Computed values

At the DFT-LDA level, YBiC$_{3}$N$_{6}$ (R3c) (remark: doubtful: it includes the strain energy of another functional's geometry) shows an enthalpy of mixing ΔH$_{mix}$ from the R-3c end members Y$_{2}$C$_{3}$N$_{6}$ and Bi$_{2}$C$_{3}$N$_{6}$ of -1.753 meV per atom.
At the DFT (PBEsol) level, BaCu$_{2}$Si (P6$_{3}$/mmc) shows a minimum optical phonon frequency ω$_{min}$ at the Γ point (imaginary modes negative) of 40.56 cm-1.
At the r2SCAN+D3(BJ)-ATM level, Ca$_{2}$Ag$_{6}$Zn(10-10) (P-3m1) (10.1 Å slab) shows a calculated band gap of 0.0 eV.
At the DFT (PBEsol) level, neutral V$_{C}$ in Zr$_{3}$AlC (Cmcm) (30-atom simulation cell) shows an electronic density of states near the Fermi level (within about 0.4 eV) of 0.792 states/eV per atom.
At the r2SCAN meta-GGA level, neutral V$_{Co}$ in IrCoCuSi (F-43m) (32-atom simulation cell) shows an electronic density of states near the Fermi level (within about 0.4 eV) of 0.520 states/eV per atom, a degree of spin polarisation around E$_{F}$ of -27.80 %, a net magnetic moment of the simulation cell (spin only) of 5.517 μ_B and a largest local magnetic moment (spin contribution) of 1.422 μ_B.
At the DFT (PBEsol) level, Hf$_{2}$ZrCN$_{2}$(010) (Immm) (11.4 Å slab) shows an E$_{vac}$ − E$_{F}$ of 2.6 eV.
At the DFT-LDA level, AlB$_{4}$N$_{5}$ (Imm2) shows a calculated largest energy gap near the Fermi level of 3.215 eV and a calculated gap between the highest occupied and lowest unoccupied levels of 3.215 eV.
At the HISS level, neutral Ag$_{Sc}$ (next to 4 Ag and 9 Sc) in Sc$_{4}$RuAg (P4/mmm) (24-atom simulation cell) shows an electronic density of states near the Fermi level (within about 0.4 eV) of 0.497 states/eV per atom.
At the AM05 level, a Cd(Mg) center in Mg2Rh5ZnB2 (P4/mbm, no. 127) (1/8 substitution) (remark: doubtful: it includes the strain energy of another functional's geometry) shows an energy of substitution of 1.0 eV.
According to r2SCAN+SOC, Zr$_{Nb}$ (site 2 of 2) in ordered Ta$_{0.5}$Nb$_{2.5}$Ir (P-4m2) (on 1 of 20 sublattice sites) has an energy of substitution of 0.0 eV.
At the r2SCAN meta-GGA level, neutral Ta$_{i}$ in Ta$_{4}$SnC$_{2}$As (P-6m2) (32-atom simulation cell) shows an electronic density of states near the Fermi level (within about 0.4 eV) of 0.343 states/eV per atom.
According to r2SCAN meta-GGA, Cd$_{2}$Sn$_{2}$Se$_{3}$Te (P4mm) has an electronic density of states near the Fermi level (within about 0.4 eV) of 0.151 states/eV per atom.